DFT results

Within r²SCAN, Os on Al's site in Ni2Al3 [P-3m1] (the lowest of the inequivalent sites) is found to have a Bader charge on Os of -1.42 e, a magnetic moment on the Os atom of 0 μB, an Ω_rel of 0.2 Å^3, a nearest Os–Ni separation of 2.45 angstrom and a nearest Os–Al separation of 2.65 angstrom.